Calculated properties

Task: estimate the r²SCAN result for interstitial Ca in amorphous SiOCN containing 11% H (charge state 0, averaged over the lowest-energy site in each cell) (remark: this method missed its lab check; the glass is a bond-switching model).
Answer: separation of the calcium atom from its closest neighbor 2.26 Å